{"formula": "clinopyroxene zinc metasilicate", "sg": "C2/c", "case": "missing Zn atom (VZn), on the 4e position, fractional coordinates 0, 0.77, 0.25", "xc": "r²SCAN with HSE06 band edges", "PL band width W(300 K) for electron capture by the -1 state [eV]": 0.82}
{"formula": "ScTaO4", "sg": "Pnc2", "case": "F on O's site, site 4c at 0.19 0.21 0.29", "xc": "r²SCAN with HSE06 band edges", "remark": "further charges may be stable", "emission FWHM at 300 K for hole capture in charge state 0 [eV]": 0.66}
{"formula": "Hf3SiO8", "sg": "I-42m", "case": "interstitial Si", "xc": "r²SCAN with HSE06 band edges", "emission FWHM at 300 K for hole capture in charge state -1 [eV]": 0.68}
{"formula": "K3Ge(OH)S3·H2O", "sg": "P-1", "case": "Al on Ge's site", "xc": "r²SCAN with HSE06 band edges", "remark": "further charges may be stable", "PL band width W(300 K) for electron capture by the 0 state [eV]": 0.68}
{"formula": "Ba2Nb2O7", "sg": "Cmc21", "case": "missing Ba atom (VBa), 4a position with (x, y, z) = (0, 0.05, 0)", "xc": "r²SCAN with HSE06 band edges", "PL band width W(300 K) for electron capture by the +1 state [eV]": 0.78}
{"formula": "hexagonal perovskite Ba5O15Ta4", "case": "K dopant on a Ba site (KBa), 1a position with (x, y, z) = (0, 0, 0)", "xc": "r²SCAN with HSE06 band edges", "remark": "further charges may be stable", "PL band width W(300 K) for electron capture by the 0 state [eV]": 0.69}
{"formula": "chalcopyrite zinc germanium phosphide", "sg": "I-42d", "case": "P antisite on the Zn site (PZn)", "xc": "r²SCAN with HSE06 band edges", "emission FWHM at 300 K for hole capture in charge state 0 [eV]": 0.35}
{"formula": "Ba2BiMgSb", "sg": "Cmc21", "case": "missing Sb atom (VSb)", "xc": "r²SCAN+rVV10 with HSE06 band edges", "remark": "further charges may be stable", "PL band width W(300 K) for electron capture by the +2 state [eV]": 0.25}
{"formula": "chalcopyrite silver aluminium sulfide", "case": "missing S atom (VS)", "xc": "r²SCAN with HSE06 band edges", "emission FWHM at 300 K for hole capture in charge state -1 [eV]": 0.36}
{"formula": "AsOSbSr4", "sg": "I4mm", "case": "missing As atom (VAs)", "xc": "r²SCAN+rVV10 with HSE06 band edges", "PL band width W(300 K) for electron capture by the +2 state [eV]": 0.34}
{"formula": "cubic diamond (carbon)", "case": "Ag on a lattice site (AgC)", "xc": "DFT-HSE06", "emission FWHM at 300 K for hole capture in charge state -1 [eV]": 0.28}
{"formula": "monoclinic hafnia", "case": "Pb dopant on a Hf site (PbHf)", "xc": "r²SCAN with HSE06 band edges", "remark": "further charges may be stable", "emission FWHM at 300 K for hole capture in charge state -2 [eV]": 0.59}
{"formula": "Bi4O11V2", "sg": "P-1", "case": "Pb dopant on a Bi site (Pb(Bi)), 2i site at (0.26, 0.09, 0.35)", "xc": "r²SCAN with HSE06 band edges", "PL band width W(300 K) for electron capture by the 0 state [eV]": 0.60}
{"formula": "monoclinic ZrO2", "sg": "P21/c", "case": "N on O's site, site 4e at 0.43 0.17 0.66", "xc": "r²SCAN with HSE06 band edges", "remark": "further charges may be stable", "PL band width W(300 K) for electron capture by the 0 state [eV]": 0.62}
{"formula": "ceria (cerium dioxide)", "sg": "Fm-3m", "case": "Co in an interstitial position (Co(i))", "xc": "r²SCAN with HSE06 band edges", "remark": "further charges may be stable", "PL band width W(300 K) for electron capture by the +3 state [eV]": 0.58}
{"formula": "copper(I) tetrabromoaluminate", "sg": "P-42c", "case": "Ti dopant on an Al site (TiAl)", "xc": "r²SCAN+rVV10 with HSE06 band edges", "PL band width W(300 K) for electron capture by the +1 state [eV]": 0.26}